Calculated properties

formula & symmetry & system & theory & remark & surface energy [J/m²] \\
\hline
PtAs2 & P-3m1, No. 164 & (10-11) surface, 7.8 Å thick film & MACE-MPA-0 (machine-learned potential) & - & 0.4 \\
Al2AgNi & R3m, No. 160 & (11-20) surface, 8.6 Å thick film & GGA-PBE & - & 1.1 \\
GeSi2N4 & P21/m & (010) surface, 7.4 Å film & PBE+D3(BJ) & doubtful: it includes the strain energy of another functional's geometry & 2.7 \\
ordered Ta0.5Nb0.5C & P-6m2, No. 187 & (11-20) surface, 9.0 Å thick film & LDA & - & 2.9 \\
Mn2As & P4/nmm, No. 129 & (100) surface, 7.1 Å thick film & GGA-PBEsol & - & 1.6 \\
w-BN & P63mc & (10-10) surface, 8.9 Å film & revTPSS & doubtful: it includes the strain energy of another functional's geometry & 2.1 \\
KAlF4 & I-4m2 & (100) surface, 7.3 Å film & SevenNet-l3i5+D3(BJ) (machine-learned potential) & - & 0.3 \\
TaPtAl2 & Pmc21 & (010) surface, 17.0 Å film & r²SCAN & doubtful: it includes the strain energy of another functional's geometry & 2.4 \\
ordered PtGe0.5Si0.5 & Pmn2_1, No. 31 & (100) surface, 3.6 Å thick film & SevenNet-l3i5 (machine-learned potential) & - & 0.8 \\
hexagonal Pd2As & - & (10-10) surface, 17.3 Å thick film & r²SCAN & - & 0.9 \\
ordered Sn0.25Ge0.75Te & Cm, No. 8 & (010) surface, 6.3 Å thick film & MS2 & doubtful: it includes the strain energy of another functional's geometry & 0.4 \\
ordered Si1.5Ge0.5C & C2, No. 5 & (100) surface, 14.9 Å thick film & SevenNet-0 (machine-learned potential) & - & 1.0 \\
Ti2AgIn & P4mm & (110) surface, 4.6 Å film & revPBE & doubtful: it includes the strain energy of another functional's geometry & 1.0 \\
CO2 & P3_121, No. 152 & (0001) surface, 6.1 Å thick film & PBE+D3(BJ) & doubtful: it includes the strain energy of another functional's geometry & -0.9 \\
Te & P3121 & (0001) surface, 8.0 Å film & PET-OMat-S+D3(BJ) (machine-learned potential) & - & 0.7 \\
NiPtFe & P3m1, No. 156 & (11-20) surface, 6.6 Å thick film & r²SCAN & doubtful: it includes the strain energy of another functional's geometry & 2.1 \\
BiAu2In & P-6m2, No. 187 & (11-20) surface, 6.6 Å thick film & PET-MAD-S 1.6 (machine-learned potential) & - & 0.6 \\
HfTi2Fe & P4/mmm & (110) surface, 6.3 Å film & PET-OMat-S (machine-learned potential) & - & 1.7 \\
NiAs-type SnCu & P63/mmc & (10-10) surface, 7.1 Å film & GGA-PBE & doubtful: it includes the strain energy of another functional's geometry & 1.1 \\
InZnScO4 & R3m, No. 160 & (11-20) surface, 3.4 Å thick film & MACE-MPA-0 (machine-learned potential) & - & 0.8 \\
AlBN2 & P3m1, No. 156 & (11-20) surface, 4.3 Å thick film & GGA-PBE & - & 1.3 \\
Mo5W2 & C2/m, No. 12 & (100) surface, 9.4 Å thick film & GGA-PBEsol & - & 3.7 \\
B1 ZrN & - & (001) surface, 11.4 Å thick film & WC & doubtful: it includes the strain energy of another functional's geometry & 1.6 \\
C14 Laves phase Au2K & P6_3/mmc, No. 194 & (10-10) surface, 10.0 Å thick film & PW91 & doubtful: it includes the strain energy of another functional's geometry & 0.3 \\